| crystal | symmetry | case | method | remark | result |
|---|---|---|---|---|---|
| non-crystalline In–Ga–Zn oxide with [In]:[Ga]:[Zn] = 2:3:1 | - | Ga atom (bonded to 4 O; to 5 O without the defect; 2.50 Å from the defect) at an O vacancy (charge +2; the missing O was bonded to 1 In and 2 Ga; nearest metals In at 1.9 Å, Ga at 2.5 Å, Ga at 2.6 Å, Ga at 3.0 Å and Ga at 3.3 Å) | r²SCAN | not checked against measurements; a learned potential made the glass; without the cell's charged background, about 0.2 eV higher per unit of positive charge; with the core hole its sign may differ | initial-state Ga 1s binding-energy shift (relative to its element's mean in the defect-free film) 0.18 eV; initial-state Ga 1s binding-energy shift (relative to the same atom without the defect) 0.07 eV |
| ZrO2 in the tetragonal P42/nmc phase | - | polar-phase (101) in-plane lattice, ε∥ = -3%, this phase in its lowest-energy epitaxial orientation | HSE06 on r2SCAN+rVV10 geometries | the same calculation in r2SCAN+rVV10 missed its lab check | energy relative to the polar Pca21 film 20.2 meV per formula unit |
| SiH3Cl(a) → SiH2Cl(a) + H(a) on Si-terminated Mo3Si(110) predosed to a coverage of 17.7 F atoms/nm² | - | slab area 1.35 × 10⁻¹⁴ cm² per cell | RPBE//rev-vdW-DF2 | the surface itself rearranges; the layer rearranges into a higher form than its reference, and a lower one may exist; it binds differently on the clean surface | energy of the transition state less that on the clean surface, both relative to the gas 4.46 eV |
| Sn ad-cluster of 5 atoms on Si(111) with full H termination, one H to each top Si atom | - | most stable cluster geometry obtained, surface reaction not included | GGA-PBEsol | the same calculation in r2SCAN+rVV10 missed its lab check; includes a change of depth between the clusters; rests on an intact structure that is metastable against reacting with the surface | energy to split into adsorbed clusters of 3 and 2 atoms 3.06 eV |
| oxygen vacancy with incorporated sulfur near the interface between amorphous HfO2 and the amorphous SiO2 beneath it | - | 1.2 Å from interface 1 on the amorphous HfO2 side | HSE | one site in one model | net spin moment (charge state +2) 0.00 μB; length of the S atom's shortest bond, to O (charge state +2) 1.670 Å; intrinsic atomic orbital (IAO) charge of the S atom (charge state +2) 0.05 e |
| NbN | #225 | under (001)[100] shear, all other stress components relaxed | r²SCAN | this method missed its lab check; in r2SCAN the structure is unstable, or nearly so, even before it's strained; earlier instabilities weren't tested | ideal shear strength (first peak of the true stress) 6.96 GPa; ratio of the ideal strength to the shear modulus 0.107 |
| aqueous conversion of [RuO(C3H2O4)(H2O)3] (octahedral, triplet, ligand bound by 2 carboxyl O) to [Ru(C3H2O4)(OH)2(H2O)2] (octahedral, singlet, ligand bound by 2 carboxyl O) | - | balanced by liquid water; ligand, in any protonation state: malonate | LC-ωPBE-D3(BJ)/SMD//B3LYP-D4 with no outer waters | not checked against measurements | standard Gibbs energy change at 25 °C 33.9 kJ/mol |
| TaN | #187 | rhodium diffusion by exchange with a vacancy, N-site substitutional–vacancy pair, vacancy also on the N site | RPBE on r2SCAN geometries | the same calculation in r2SCAN missed its lab check | activation energy of diffusion at a fixed vacancy concentration 2.66 eV |
| Si2N2O | Cmc21 | N on O's site next to O on N's site, charge +1, spin 1/2, about C1 symmetry, nucleus: O with 3 Si at 1.77 to 1.79 Å, part of the defect, 2.86 Å from the atom with the most spin | r2SCAN on HSE06 geometries | - | quadrupole coupling eQVzz/h of ¹⁷O 6.32 MHz; net spin on the atom (in its Voronoi cell) -0.003 electrons |
| hydrolytic cleavage of the silicon–oxygen bond of the SiO2 model compound Si(OSiH3)(OH)2-OSiH3 by H2O in an aqueous medium | - | no explicit water beyond the model, etchant concentration 1 mol·L⁻¹, associative mechanism | ωB97M-V/SMD//B3LYP-D4 | this method missed its lab check | Gibbs energy barrier at 25 °C (largest rise from the reactants or any minimum reached first) 143.2 kJ/mol; log10 of the Eyring rate per bond in s⁻¹ (25 °C, in pure water) -12.3 |
| AlN | - | germanium–vacancy complex (GeAl–VN), charge -3, spin 1/2, about Cs symmetry, nucleus: Al with 4 N at 1.83 to 2.02 Å, 2.77 Å from the atom with the most spin | DD-PBE0 on HSE06 geometries | the sign means little, as η is near 1 | quadrupole coupling eQVzz/h of ²⁷Al -8.91 MHz |
| cubic diamond (C) | - | boron–oxygen complex (BC–OC), charge -2, spin 1/2, about C1 symmetry, nucleus: C with 3 C at 1.47 to 1.49 Å, with the most spin | PBEsol on HSE06 geometries | - | isotropic ¹³C hyperfine coupling a 123 MHz; axial ¹³C hyperfine coupling b (A∥ = a + 2b) 48.6 MHz; net spin on the atom (in its Voronoi cell) 0.408 electrons |
| OH-bearing amorphous Al2O3 in reconstructed form, with HCl added at 7.2 per nm² | - | recoil ejection of HCl from the surface, 1.11 nm² cell at 0 K, HCl (no covalent bonds to the surface, Cl highest) kicked as a whole along the outward normal | RPBE on r2SCAN geometries | not checked against measurements; a learned potential made the glass | frozen-atom removal energy (to take neutral HCl far away with every atom frozen) 0.13 eV |
| non-crystalline In–Ga–Zn oxide with [In]:[Ga]:[Zn] = 1:4:1 | - | O atom (bonded to 2 Ga and 1 Zn; 3.91 Å from the defect) at interstitial H (charge +1; as a hydroxyl; nearest metals Ga at 2.4 Å, Ga at 2.4 Å, Ga at 2.7 Å, In at 3.1 Å and Ga at 3.1 Å) | r²SCAN | not checked against measurements; a learned potential made the glass; without the cell's charged background, about 0.2 eV higher per unit of positive charge; with the core hole its sign may differ | initial-state O 1s binding-energy shift (relative to its element's mean in the defect-free film) -0.33 eV; initial-state O 1s binding-energy shift (relative to the same atom without the defect) 0.18 eV |
| interstitial Zn in amorphous Zr2Al2O7 | - | in the +2 charge state, mean over the most stable site of each cell | r²SCAN | this method missed its lab check; a learned potential made the glass | distance from Zn to its nearest atom 1.97 Å |
| OH-terminated m-HfO2(001) (7.6 bridging OH nm⁻²) | - | surface Hf atom (bonded to 6 O; 1.6 Å below the adsorbate-free surface's top heavy atom) beside the adsorbed product of the step O-H* + (O)2Hf(NMe2)2* → (O)3Hf(NMe2)* + HNMe2 (earlier: Hf(NMe2)4 binds at O-H and loses NMe2 as HNMe2, then the grafted group loses NMe2 as HNMe2 to another O-H), adsorbate coverage of 0.95 per nm² | HSE06 ΔSCF on r2SCAN+rVV10 geometries | its lab check passed, but had no case like this; the product may have lower forms; less sure for a transition metal in a compound | core-level Hf 4f7/2 binding-energy shift (relative to the substrate's own line) 0.03 eV |